ordered Cd0.5Mg0.5 [P-6m2], using the CdZn cell parameters | PW91 | theoretical band gap Eg: 0.0 eV
β-CuCl, -2% uniaxial deformation along [11-20] | DFT (PBE) | elastic strain energy: 0.809 meV/atom | uniaxial stress σ (positive in tension): -0.561 GPa
Ti2Mo2SeTe7 [P3m1] | DFT-LDA | density of states N(E) averaged over approximately EF ± 0.4 eV: 0.459 states/eV per atom
Sb2S3 [C2/m], -4.5% uniaxial deformation along [100] | PBE+D3(BJ) | elastic strain energy: 5.768 meV/atom | uniaxial stress σ (positive in tension): -1.633 GPa
Li2PdGa [F-43m] | vdW-DF2 (remark: without LO-TO splitting) | highest optical phonon frequency at Γ: 366 cm^-1
MnCrP8 [C2] | PET-OMat-S (machine-learned potential) | minimum optical phonon frequency ω_min at the Γ point (imaginary modes negative): 148.7 cm^-1
ordered Zr0.25Ti0.75Si2 [C222] | DFT (PBEsol) | cell volume per atom: 14 Å3/atom
CoAu6Si [P4/mmm], using the CoPd6Si cell parameters | DFT (PBE) | density of states N(E) averaged over approximately EF ± 0.4 eV: 0.650 states/eV per atom | highest spin magnetic moment among all atomic sites: 1.378 Bohr magnetons